Compound & Space group & Functional & Result \\
\hline
Au$_{8}$GaSc$_{2}$ & Immm & r2SCAN & average Bader volume of Sc 10.2 Å³; average Bader volume of Au 20.9 Å³; average Bader volume of Ga 11.9 Å³ \\
MgP$_{2}$ & P2$_{1}$/c & r2SCAN & average Bader volume of Mg 7.2 Å³; average Bader volume of P 31.1 Å³ \\
MoO$_{6}$Ra$_{2}$Y & Immm & r2SCAN+U & average Bader volume of Ra 25.2 Å³; average Bader volume of Y 12.0 Å³; average Bader volume of Mo 9.2 Å³; average Bader volume of O 13.6 Å³ \\
RbPbIn2Br5 & Cmc21 & r2SCAN+rVV10 & average Bader volume of Rb 28.7 Å³; average Bader volume of Pb 25.4 Å³; average Bader volume of In 33.0 Å³; average Bader volume of Br 41.4 Å³ \\
Ba$_{2}$Ge$_{3}$Zn$_{6}$ & P$\bar{6}$2m & r2SCAN & average Bader volume of Ba 26.0 Å³; average Bader volume of Zn 18.0 Å³; average Bader volume of Ge 25.4 Å³ \\
Ca$_{2}$MoN$_{3}$ & C2/c & r2SCAN & average Bader volume of Ca 12.5 Å³; average Bader volume of Mo 12.8 Å³; average Bader volume of N 16.4 Å³ \\
C9H10O4 & P21 & r2SCAN+rVV10 & average Bader volume of C 9.3 Å³; average Bader volume of H 5.5 Å³; average Bader volume of O 16.1 Å³ \\
As$_{2}$NiPdSr & P4/nmm & r2SCAN & average Bader volume of Sr 17.8 Å³; average Bader volume of Ni 14.5 Å³; average Bader volume of Pd 19.9 Å³; average Bader volume of As 20.9 Å³ \\
AuCuI$_{6}$K$_{2}$ & I4/mmm & r2SCAN+rVV10 & average Bader volume of K 26.6 Å³; average Bader volume of Cu 14.3 Å³; average Bader volume of Au 22.1 Å³; average Bader volume of I 47.6 Å³ \\
Cu$_{2}$SrZn$_{5}$ & Immm & r2SCAN & average Bader volume of Sr 18.9 Å³; average Bader volume of Cu 16.6 Å³; average Bader volume of Zn 17.2 Å³ \\
AuCuTe$_{2}$ & C2/m & r2SCAN+rVV10 & average Bader volume of Cu 14.7 Å³; average Bader volume of Au 24.7 Å³; average Bader volume of Te 28.0 Å³ \\
Au$_{3}$Bi$_{5}$Sb & P31m & r2SCAN+rVV10 & average Bader volume of Au 25.1 Å³; average Bader volume of Bi 28.7 Å³; average Bader volume of Sb 28.2 Å³ \\
Au$_{6}$GaIn$_{2}$ & P$\bar{3}$m1 & r2SCAN & average Bader volume of Au 22.9 Å³; average Bader volume of In 19.2 Å³; average Bader volume of Ga 14.7 Å³ \\
Cd$_{4}$Li$_{3}$Sc & P4/mmm & r2SCAN & average Bader volume of Li 3.7 Å³; average Bader volume of Sc 13.7 Å³; average Bader volume of Cd 31.5 Å³ \\
Au$_{3}$CrPd$_{6}$ & P2$_{1}$/m & r2SCAN & average Bader volume of Cr 11.1 Å³; average Bader volume of Pd 15.6 Å³; average Bader volume of Au 17.5 Å³ \\
Hf$_{3}$Mn$_{4}$Si$_{4}$ & Immm & r2SCAN & average Bader volume of Hf 14.0 Å³; average Bader volume of Mn 12.8 Å³; average Bader volume of Si 18.2 Å³ \\